Task: estimate the rev-vdW-DF2 result for CCHCCHCHO(ads) on Ru(0001).
Answer: shortest C-Ru distance (adsorbate C, surface Ru) 2.00 angstrom, shortest O-Ru distance (adsorbate O, surface Ru) 2.03 angstrom, max. C-C bond length (adsorbate) 1.46 angstrom, d_max(C-H) within the adsorbate 1.11 angstrom and internal C-O bond length of the adsorbate 1.31 angstrom